When the surface reaction SiI$_{2}$CH$_{3}$(ads) → SiICH$_{3}$(ads) + I(ads) on ScSi(010) with mixed Sc/Si termination (c < a < b) is calculated with harmonic transition-state theory on optB88-vdW//rev-vdW-DF2 (remark: the same calculation in rev-vdW-DF2 missed its lab check on barriers; further bonds break past the saddle), the log10 of the forward rate coefficient in s⁻¹ at 200 °C is 5.7, the log10 of the forward rate coefficient in s⁻¹ at 300 °C is 7.1 and the log10 of the forward rate coefficient in s⁻¹ at 400 °C is 8.0.